At the GGA-PBE level, Y3TaO7 (Cmcm, no. 63) ((001)-plane biaxial strain: -1%) shows a computed smallest valence-to-conduction band gap at the same k-point of 3.619 eV.
At the AM05 level, InGaAlAs3 (P3m1) shows a C33 of 129.5 GPa, a C44 of 31.46 GPa, a polycrystalline Poisson's ratio ν (Hill average) of 0.262, a calculated Vickers hardness (empirical relation) of 5.413 GPa, an aggregate compressional wave velocity V_P of 4.789 km/s and a speed of sound (shear waves, polycrystal) of 2.721 km/s.
According to GGA-PBE, NbWS4 (P-6m2) (+1.5% biaxial strain in the (0001) plane, other dimensions held) has an electronic density of states near the Fermi level (within about 0.2 eV) of 0.440 states/eV per atom.
According to r²SCAN, ordered Hf0.25Ti0.25Zr0.5O2 (P-1, no. 2) ((001)-plane biaxial strain: -3%) has a lattice constant a of 4.657 Å, a cell length b of 5.558 Å, a c of 5.834 Å, a density of 6.353 g/cm3, an average distance from each atom to its closest neighbor of 1.996 Å and a d_min(O–first shell) of 1.955 Å.
According to PET-OMAD-S (machine-learned potential), ZrMoN2 (P4/mmm, no. 123) has a C44 of 83.03 GPa, a polycrystalline Poisson's ratio ν (Hill average) of 0.308, an aggregate compressional wave velocity V_P of 7.411 km/s, a speed of sound (shear waves, polycrystal) of 3.907 km/s and a Debye temperature derived from elastic moduli of 589.4 K.
In the lab, unstrained Cu2O (cuprite, Pn-3m) shows an electron mass of 0.99 m_e (polaron mass, before polaron correction). According to PBEsol+D3(BJ), cuprite Cu2O ((001)-plane biaxial strain: +1.2%) has a conduction-band effective mass of 0.90 m_0.
According to GGA-PBEsol, YScIn2N4 (Pm, no. 6) ((001)-plane biaxial strain: +3%) has a V/N of 13.2 Å^3/atom.
At the GGA-PBEsol level, MnFeCo (I4mm, no. 107) shows a magnetic moment of 0.00 μB per atom.
At the GFN1-xTB (tight binding) level, w-BN (P63mc) (-0.8% uniaxial strain along [11-20]) shows a ΔE vs. the undeformed cell of 1.040 meV per atom and a uniaxial stress (tension positive) of -7.100 GPa.
According to r²SCAN, Sc2H3P3O9 (P63/m) (+1.5% biaxial strain in the (0001) plane) has a computed smallest valence-to-conduction band gap at the same k-point of 5.338 eV.
At the MACE-MPA-0 (machine-learned potential) level, Ni3Al (Fm-3m) (at 6 GPa) shows a V/N of 11.0 Å^3/atom.
At the GGA-PBEsol level, TaW5Mo2 (Pm, no. 6) shows an electronic density of states near the Fermi level (within about 0.2 eV) of 0.450 states/eV per atom.
At the HSE06@PBE level, α-K2CO3 (P63/mmc, no. 194) (under uniaxial strain of +1.5% in the [0001] direction) shows a computed bandgap of 5.02 eV.
At the LAK level, MoReSn2S8 (Pmm2, no. 25) shows an electronic density of states near the Fermi level (within about 0.4 eV) of 0.247 states/eV per atom.
At the MACE-MPA-0 (machine-learned potential) level, ordered In0.25Ga0.5Al0.25P (Amm2, no. 38) ((100)-plane biaxial strain: -1%) shows a ΔE vs. the undeformed cell of 2.159 meV per atom and an average in-plane stress (σ_xx + σ_yy)/2 (tensile > 0) of -1.550 GPa.
According to EAM (force field), Fe2Mo (P63/mmc) has a V/N of 13.1 Å^3/atom.